DFT results

1. m-HfO₂, C_O-W_Hf associate, charge-state-specific ground-state geometry: HSE06 (remark: the supercell may bias an open shell's anisotropy; not checked against measurements) change in charged-state formation energy at E_F = VBM, q = -2, hydrostatic ΔV/V = -1.5% 118 meV, change in charged-state formation energy at E_F = VBM, q = -2, hydrostatic ΔV/V = +1.5% -72 meV, E_form(ε_biax = -2%) − E_form(ε_biax = 0), (001) plane, q = -2, E_F = E_V 256 meV, E_form(ε_biax = +2%) − E_form(ε_biax = 0), (001) plane, q = -2, E_F = E_V -188 meV, change in defect formation energy at -1% strain under uniaxial stress along [100], charge state -2, Fermi level at the VBM 114 meV, change in defect formation energy at +1% strain under uniaxial stress along [100], charge state -2, Fermi level at the VBM -107 meV
2. Si, Au_Si-S_Si associate, charge-state-specific ground-state geometry: HSE06 (remark: the spin is unsure) change in charged-state formation energy at E_F = VBM, q = +1, hydrostatic ΔV/V = -1.5% 28 meV, change in charged-state formation energy at E_F = VBM, q = +1, hydrostatic ΔV/V = +1.5% -33 meV, E_f(ε) − E_f(0) for charge state q = +1 with E_F at the VBM, biaxial strain ε = -2% in the (001) plane, most favorable orientation 107 meV, E_f(ε) − E_f(0) for charge state q = +1 with E_F at the VBM, biaxial strain ε = +2% in the (001) plane, most favorable orientation 84 meV, E_form(ε = -1%) − E_form(ε = 0), uniaxial σ ∥ [110], q = +1, E_F = E_V, lowest-energy orientation 52 meV, E_form(ε = +1%) − E_form(ε = 0), uniaxial σ ∥ [110], q = +1, E_F = E_V, lowest-energy orientation -6 meV
3. wurtzite GaN (P63mc), Si on Ga's site next to a vacancy of Ga, in its lowest form at each charge: HSE06 (remark: the spin is unsure; not checked against measurements) change in defect formation energy at -1.5% volumetric strain under hydrostatic deformation, charge state 0 -55 meV, change in defect formation energy at +1.5% volumetric strain under hydrostatic deformation, charge state 0 37 meV, E_form(ε_biax = -2%) − E_form(ε_biax = 0), (001) plane, q = 0 -138 meV, E_form(ε_biax = +2%) − E_form(ε_biax = 0), (001) plane, q = 0 2 meV, strain-induced shift in formation energy for the lowest-energy defect orientation, uniaxial stress along [100], -1% strain, q = 0 -37 meV, strain-induced shift in formation energy for the lowest-energy defect orientation, uniaxial stress along [100], +1% strain, q = 0 -25 meV
4. monoclinic ZrO₂, La_Zr-V_O associate, charge-state-specific ground-state geometry: HSE06 (remark: not checked against measurements) change in charged-state formation energy at E_F = VBM, q = -1, hydrostatic ΔV/V = -1.5% 174 meV, change in charged-state formation energy at E_F = VBM, q = -1, hydrostatic ΔV/V = +1.5% -172 meV, E_form(ε_biax = -2%) − E_form(ε_biax = 0), (001) plane, q = -1, E_F = E_V 398 meV, E_form(ε_biax = +2%) − E_form(ε_biax = 0), (001) plane, q = -1, E_F = E_V -380 meV, change in defect formation energy at -1% strain under uniaxial stress along [100], charge state -1, Fermi level at the VBM 72 meV, change in defect formation energy at +1% strain under uniaxial stress along [100], charge state -1, Fermi level at the VBM -80 meV
5. C (Fd-3m), S on C's site next to a vacancy of C, in its lowest form at each charge: HSE06 change in charged-state formation energy at E_F = VBM, q = -2, hydrostatic ΔV/V = -1.5% 189 meV, change in charged-state formation energy at E_F = VBM, q = -2, hydrostatic ΔV/V = +1.5% -194 meV, E_f(ε) − E_f(0) for charge state q = -2 with E_F at the VBM, biaxial strain ε = -2% in the (001) plane, most favorable orientation 114 meV, E_f(ε) − E_f(0) for charge state q = -2 with E_F at the VBM, biaxial strain ε = +2% in the (001) plane, most favorable orientation -1003 meV, E_form(ε = -1%) − E_form(ε = 0), uniaxial σ ∥ [110], q = -2, E_F = E_V, lowest-energy orientation -82 meV, E_form(ε = +1%) − E_form(ε = 0), uniaxial σ ∥ [110], q = -2, E_F = E_V, lowest-energy orientation -332 meV
6. GaAs, Os_Ga defect, charge-state-specific ground-state geometry: HSE06 change in defect formation energy at -1.5% volumetric strain under hydrostatic deformation, charge state 0 -19 meV, change in defect formation energy at +1.5% volumetric strain under hydrostatic deformation, charge state 0 19 meV, formation energy shift for q = 0 under -2% in-plane biaxial strain on (001), energetically preferred orientation -114 meV, formation energy shift for q = 0 under +2% in-plane biaxial strain on (001), energetically preferred orientation -38 meV, strain-induced shift in formation energy for the lowest-energy defect orientation, uniaxial stress along [110], -1% strain, q = 0 -22 meV, strain-induced shift in formation energy for the lowest-energy defect orientation, uniaxial stress along [110], +1% strain, q = 0 -39 meV
7. ZnSe, Li_Zn-N_Se associate, charge-state-specific ground-state geometry: HSE06 (remark: the pair may not be bound; not checked against measurements) change in charged-state formation energy at E_F = VBM, q = -2, hydrostatic ΔV/V = -1.5% -161 meV, change in charged-state formation energy at E_F = VBM, q = -2, hydrostatic ΔV/V = +1.5% 146 meV, E_f(ε) − E_f(0) for charge state q = -2 with E_F at the VBM, biaxial strain ε = -2% in the (001) plane, most favorable orientation -309 meV, E_f(ε) − E_f(0) for charge state q = -2 with E_F at the VBM, biaxial strain ε = +2% in the (001) plane, most favorable orientation -39 meV, E_form(ε = -1%) − E_form(ε = 0), uniaxial σ ∥ [110], q = -2, E_F = E_V, lowest-energy orientation -140 meV, E_form(ε = +1%) − E_form(ε = 0), uniaxial σ ∥ [110], q = -2, E_F = E_V, lowest-energy orientation -15 meV
8. orthorhombic Si₂N₂O (Cmc2₁, orthorhombic), Bi_Si defect, charge-state-specific ground-state geometry: HSE06 (remark: a doubtful state; not checked against measurements) change in charged-state formation energy at E_F = VBM, q = -1, hydrostatic ΔV/V = -1.5% 242 meV, change in charged-state formation energy at E_F = VBM, q = -1, hydrostatic ΔV/V = +1.5% -245 meV, E_form(ε_biax = -2%) − E_form(ε_biax = 0), (001) plane, q = -1, E_F = E_V 637 meV, E_form(ε_biax = +2%) − E_form(ε_biax = 0), (001) plane, q = -1, E_F = E_V -672 meV, change in defect formation energy at -1% strain under uniaxial stress along [100], charge state -1, Fermi level at the VBM 194 meV, change in defect formation energy at +1% strain under uniaxial stress along [100], charge state -1, Fermi level at the VBM -207 meV